Computed values

formula; space group; case; method; remark; VBM depth below vacuum [eV]
ordered BaZr0.75Ti0.25O3; P4/mmm; (101) facet, outermost layer O (out of ZrO2), subsurface Ba (out of BaO), O (out of TiO2), Ba (out of BaO) and ZrO2, from the bulk band edges; DFT (r2SCAN); -; 4.46
ordered Ba0.25Sr0.25Ca0.5S; Imma; (001) facet, outermost layer S, subsurface SrCa, from the bulk band edges; hybrid DFT (HSE06); -; 5.37
ordered Mg0.5Zn0.5Te; R3m; (10-14) facet, outermost layer a half layer of MgZn, subsurface Te, from the bulk band edges; r2SCAN+rVV10; -; 6.10
CaH4As2O8; P-1; (1-10) facet, outermost layer H, subsurface O, from the bulk band edges; hybrid DFT (HSE06); -; 8.62
CuMg2(PO4)2; P-1; (011) facet, outermost layer Mg, subsurface O, from the bulk band edges; hybrid DFT (HSE06); -; 8.02
half-Heusler TiPtGe; F-43m; (111) surface, ending in Ti over Pt, from the bulk band edges; DFT (r2SCAN); -; 3.86
C8H2Mn2O6; R-3; (11-20) surface, ending in Mn over O, from the bulk band edges; r2SCAN+rVV10; -; 4.86
yttrium ruthenium oxide YRuO4; P2_1/c; (001) facet, outermost layer O, subsurface Y, from the bulk band edges; hybrid DFT (HSE06); -; 6.11
zinc beryllium oxide ZnBe3O4; I-42m; (110) facet, outermost layer O, subsurface 2 Be, from the bulk band edges; DFT (r2SCAN); -; 7.44
Mg(NO3)2·2H2O; P2_1/c; (100) facet, outermost layer O, subsurface H, from the bulk band edges; r2SCAN+rVV10; -; 7.42
rubidium uranium fluoride Rb2UF6; Cmcm; (010) facet, outermost layer 2 F, subsurface 2 Rb, from the bulk band edges; r2SCAN+U; -; 4.50
barium zinc vanadium oxide BaZn2V2O8; P-3; (0001) facet, outermost layer a half layer of Ba, subsurface 3 O, from the bulk band edges; DFT (r2SCAN); -; 5.27
Nd2NCl3; Pbcn; (100) surface, ending in Cl over Nd, from the bulk band edges; hybrid DFT (HSE06); 4f levels left out; 7.35
Cs4TlSbCl12; I4_1/amd; (110) facet, outermost layer a half layer of Cl, subsurface 2 Cl, 2 Cs, TlSbCl4, 2 Cs, 2 Cl and 4 Cl, from the bulk band edges; r2SCAN+rVV10; -; 7.07
Ca3Ir(CN)3; P6_3/m; (0001) facet, outermost layer Ca3Ir(CN)3, subsurface Ca3Ir(CN)3, from the bulk band edges; DFT (r2SCAN); -; 3.31
As5Te7I; Cm; (10-1) surface, ending in I over Te, from the bulk band edges; hybrid DFT (HSE06); -; 4.94